Calculations on PbCaK$_{2}$O$_{4}$ (P2/m) with SevenNet-l3i5 (machine-learned potential) yield a formation energy of -1.70 eV per atom.
Calculations on BiCu$_{2}$CsCl$_{6}$ (R-3) (ε_[0001] = -3%, uniaxial) with PBEsol yield a volume of 32.1 Å³ per atom.